- Ti2Hf3S5Se5 (#8), biaxial ε_∥ = -2%, (010) plane: BEEF-vdW average volume per atom 23.7 Å³/atom
- PtBaSi3 (#107): revTPSS average volume per atom 19.2 Å³/atom
- Al2ZnTa (#123): PBEsol average volume per atom 15.2 Å³/atom
- FeMoV3Ti3 (#148): MACE-MPA-0 (machine-learned potential) (remark: doubtful: it relaxed to a cell whose proportions differ from the given one's by over 8%) average volume per atom 14.3 Å³/atom
- Sn2InCu4Sb (#25): HSE06 average volume per atom 18.7 Å³/atom
- FeCo2B (Pnma), +0.5% biaxial strain in the (100) plane: PBEsol average volume per atom 9.2 Å³/atom
- BiSnAu (#156): MACE-MPA-0 (machine-learned potential) average volume per atom 27.4 Å³/atom
- Al2ZnNi3 (#123): PET-OMat-S (machine-learned potential) average volume per atom 12.0 Å³/atom